Computed values

We ran r2SCAN on an added carbon atom in amorphous Mo2C (average over structural models, each at its lowest-energy site) (remark: a most stable site has a host atom moved to another place, and a lower one may have been missed; a learned potential made the glass) and found that its distance from C to the nearest host atom is 2.06 Å and its coordination number of C is 5.7.